Calculated properties

β-Ga2O3 (C2/m), Si on O's site, threefold (two tetrahedral Ga neighbors) O site, neutral, Si relaxed off the site, 1e20 defects/cm³ by r²SCAN + T-matrix and Boltzmann transport (remark: this method missed its lab check; the longest shear waves are probably too slow) → mean defect-induced phonon scattering rate at 1 THz 0.46 ns⁻¹